## beryllium selenate (BeSeO4) [I-4, #82]
MACE-MPA-0 (machine-learned potential) results
heat of formation: -1.48 eV/atom
experiment: BeSeO4 (phase not stated): formation enthalpy -890.36 kJ/mol (298.15 K)

## NbCoMo4 [Cmmm, #65]
SevenNet-l3i5 (machine-learned potential) results
heat of formation: 0.00 eV/atom

## Ba2LaTaO6 [C2/m, #12]
LDA results
remark: doubtful: it includes the strain energy of another functional's geometry
heat of formation: -3.44 eV/atom

## In3BN2P2 [P3m1, #156]
TM results
heat of formation: 0.07 eV/atom

## MgYAg2Si2 [P-3m1, #164]
PBEsol results
heat of formation: -0.40 eV/atom

## Cs3AuCl2 [I4/mmm, #139]
MACE-MPA-0 (machine-learned potential) results
heat of formation: -1.48 eV/atom

## SnPbCd2SeTe3 [Pm, #6]
LDA results
heat of formation: -0.29 eV/atom

## SrSbO3 [R-3, #148]
PBEsol results
heat of formation: -2.09 eV/atom

## Cd3Mn3Se4Te2 [P3m1, #156]
r²SCAN results
remark: not the ground state
heat of formation: -0.72 eV/atom

## HgZn2SeTe2 [Imm2, #44]
OFR2 results
remark: doubtful: it includes the strain energy of another functional's geometry
heat of formation: -0.43 eV/atom

## RbAg2H2F [I4/mmm]
LDA results
remark: doubtful: it includes the strain energy of another functional's geometry
heat of formation: -0.48 eV/atom

## GaScIn2N4 [Cmmm]
PET-OMat-S (machine-learned potential) results
heat of formation: -0.29 eV/atom

## HfCuRhIn [F-43m]
LDA results
heat of formation: -0.47 eV/atom

## strontium pyroniobate (Sr2Nb2O7) [Cmc2_1, #36]
HSE06 results
heat of formation: -3.03 eV/atom

## Pb3ZrTi2O9 [P4mm, #99]
PBEsol results
remark: doubtful: it relaxed to a cell whose proportions differ from the given one's by over 8%
heat of formation: -2.42 eV/atom

## Sn3PO4F3 [R3, #146]
SevenNet-0 (machine-learned potential) results
heat of formation: -2.06 eV/atom

## ScRhTe [F-43m]
PET-OMAD-S (machine-learned potential) results
heat of formation: -1.09 eV/atom

## VCr3B8 [P6/mmm, #191]
HSE06 results
heat of formation: -0.40 eV/atom

## ordered Sr0.25Ca0.75S [P4/mmm, #123]
WC results
heat of formation: -2.21 eV/atom

## SrAgSb [P6_3/mmc, #194]
HSE06 results
remark: doubtful: it includes the strain energy of another functional's geometry
heat of formation: -0.86 eV/atom

## In3Ga3Sb2AsP3 [Cm, #8]
PBEsol results
heat of formation: -0.17 eV/atom

## InAu2Al [P4/mmm]
PET-OMat-S (machine-learned potential) results
heat of formation: -0.22 eV/atom

## Ta2W4Ru [R-3m, #166]
optB88-vdW results
remark: doubtful: it includes the strain energy of another functional's geometry
heat of formation: -0.09 eV/atom

## LaAu4 [I4/mmm, #139]
r2SCAN+D4+SOC results
remark: doubtful: it includes the strain energy of another functional's geometry
heat of formation: -0.61 eV/atom

## ordered Sc4ZrMg0.5Zn0.5 [I4/mmm, #139]
r²SCAN results
heat of formation: -0.04 eV/atom

## TaNb3Mo2C3 [P3m1, #156]
HSE06 results
remark: doubtful: it includes the strain energy of another functional's geometry
heat of formation: -0.52 eV/atom

## defect stannite ZnGa2Se4 [I-42m]
LDA results
heat of formation: -0.61 eV/atom

## ordered Hg0.25Cd0.75Te [I-42m, #121]
PBEsol results
heat of formation: -0.32 eV/atom

## SrLaAl2Si2 [P-3m1, #164]
WC results
heat of formation: -0.53 eV/atom

## CaLaCu2As2 [P-3m1, #164]
PBEsol results
heat of formation: -0.89 eV/atom

## MgNi2Ga [P4/mmm, #123]
vdW-DF-cx results
heat of formation: -0.28 eV/atom

## Cu2HgSiSe3S [Cm]
GAM results
heat of formation: -0.19 eV/atom